According to r2SCAN meta-GGA, Rh3InPbS2 [No. 166] has a mass per unit volume of 8.97 g cm⁻³, a formation energy ΔE_cp relative to the most competing phases of 23 meV per atom, an energy of cohesion of 4.47 eV per atom and a DOS at E_F of 0.23 per eV per atom.
According to vdW-DF-cx, TlAuO2 [Cmcm] has a mass per unit volume of 8.33 g cm⁻³ and a formation energy ΔE_cp relative to the most competing phases of 164 meV per atom.
According to r2SCAN+rVV10, LiCaSb [P4/nmm] has a mass per unit volume of 3.78 g cm⁻³, a formation energy ΔE_cp relative to the most competing phases of 24 meV per atom and an energy of cohesion of 3.30 eV per atom.
According to r2SCAN meta-GGA, Mg2CoH6 [Fm-3m] has a mass per unit volume of 2.95 g cm⁻³, an energy of cohesion of 2.70 eV per atom and a DOS at E_F of 0.12 per eV per atom.
At the r2SCAN+rVV10 level, AuPH2 [No. 76] shows a mass per unit volume of 6.24 g cm⁻³ and an energy of cohesion of 3.06 eV per atom.
At the DFT (PBEsol) level, CaSbTe2 [No. 123] shows a mass per unit volume of 5.59 g cm⁻³ and a DOS at E_F of 0.35 per eV per atom.
According to r2SCAN meta-GGA, HfZrPdN [No. 63] has a mass per unit volume of 10.66 g cm⁻³, a formation energy ΔE_cp relative to the most competing phases of 71 meV per atom, an energy of cohesion of 6.51 eV per atom and a DOS at E_F of 0.77 per eV per atom.
According to r2SCAN+rVV10, WTeO5 [No. 4] (no spin) has a mass per unit volume of 6.35 g cm⁻³ and an energy of cohesion of 5.38 eV per atom.
According to r2SCAN meta-GGA, ZnNbF6 [Fm-3m] has a mass per unit volume of 3.54 g cm⁻³, a formation energy ΔE_cp relative to the most competing phases of 34 meV per atom and an energy of cohesion of 4.63 eV per atom.
Measurements on MnBi (P63/mmc) find a density of 8.8 g/cm³ (hexagonal). At the DFT (PBE) level, MnBi [P63/mmc] shows a mass per unit volume of 9.46 g cm⁻³, a formation energy ΔE_cp relative to the most competing phases of 234 meV per atom, an energy of cohesion of 2.99 eV per atom and a DOS at E_F of 0.47 per eV per atom.
At the r2SCAN meta-GGA level, LiAu8 [No. 139] shows a mass per unit volume of 17.14 g cm⁻³, a formation energy ΔE_cp relative to the most competing phases of -1 meV per atom, an energy of cohesion of 3.38 eV per atom and a DOS at E_F of 0.27 per eV per atom.
At the r2SCAN meta-GGA level, Ba3Pd2Bi2S [R-3m] shows a mass per unit volume of 6.89 g cm⁻³, a formation energy ΔE_cp relative to the most competing phases of 16 meV per atom, an energy of cohesion of 3.96 eV per atom and a DOS at E_F of 0.52 per eV per atom.
According to r2SCAN+rVV10, Cs2TlSbI6 [No. 225] has a mass per unit volume of 4.68 g cm⁻³, a formation energy ΔE_cp relative to the most competing phases of 44 meV per atom and an energy of cohesion of 2.55 eV per atom.
In experiments on Ti2InN (P63/mmc), the density is 6.54 g/cm³ (theoretical density from lattice parameters). According to r2SCAN meta-GGA, Ti2InN MAX phase has a mass per unit volume of 6.52 g cm⁻³, a formation energy ΔE_cp relative to the most competing phases of -52 meV per atom, an energy of cohesion of 5.35 eV per atom and a DOS at E_F of 0.56 per eV per atom.
At the r2SCAN meta-GGA level, Li6CaMg2O6 [No. 148] shows a mass per unit volume of 2.75 g cm⁻³, a formation energy ΔE_cp relative to the most competing phases of 57 meV per atom and an energy of cohesion of 4.49 eV per atom.
At the r2SCAN+rVV10 level, BaAu4Sb2 [No. 166] shows a mass per unit volume of 11.49 g cm⁻³, an energy of cohesion of 3.67 eV per atom and a DOS at E_F of 0.226 per eV per atom.
At the r2SCAN meta-GGA level, Chinese purple (BaCuSi2O6) [No. 47] shows a mass per unit volume of 5.92 g cm⁻³, a formation energy ΔE_cp relative to the most competing phases of 577 meV per atom, an energy of cohesion of 5.35 eV per atom and a DOS at E_F of 0.11 per eV per atom.
As measured, CuTe (Pmmn) has a cohesive energy of 578 kJ/mol (heats of formation). As measured, CuTe (orthorhombic, Pmmn) has a density of 7.09 g/cm³ (298 K). According to r2SCAN+rVV10, cupric telluride (CuTe) [No. 129] has a mass per unit volume of 7.00 g cm⁻³, an energy of cohesion of 3.39 eV per atom and a DOS at E_F of 0.506 per eV per atom.
According to r2SCAN meta-GGA, CaW2B6 [No. 71] has a mass per unit volume of 8.39 g cm⁻³, a formation energy ΔE_cp relative to the most competing phases of 42 meV per atom, an energy of cohesion of 6.52 eV per atom and a DOS at E_F of 0.29 per eV per atom.
According to r2SCAN meta-GGA, potassium monouranate (K2UO4) [No. 55] has a mass per unit volume of 5.20 g cm⁻³, a formation energy ΔE_cp relative to the most competing phases of 12 meV per atom and an energy of cohesion of 5.49 eV per atom.
At the r2SCAN meta-GGA level, SrCd2Ga2 [No. 139] shows a mass per unit volume of 6.42 g cm⁻³, a formation energy ΔE_cp relative to the most competing phases of -17 meV per atom, an energy of cohesion of 2.33 eV per atom and a DOS at E_F of 0.32 per eV per atom.
According to r2SCAN meta-GGA, Er3Th [No. 221] has a mass per unit volume of 9.81 g cm⁻³ and a DOS at E_F of 1.183 per eV per atom.
At the r2SCAN meta-GGA level, TcRh2H2 [No. 139] shows a mass per unit volume of 11.02 g cm⁻³, a formation energy ΔE_cp relative to the most competing phases of 72 meV per atom, an energy of cohesion of 4.40 eV per atom and a DOS at E_F of 0.50 per eV per atom.
At the r2SCAN+rVV10 level, Rb2AgRhI6 [Fm-3m] shows a mass per unit volume of 5.28 g cm⁻³, a formation energy ΔE_cp relative to the most competing phases of 72 meV per atom and an energy of cohesion of 2.76 eV per atom.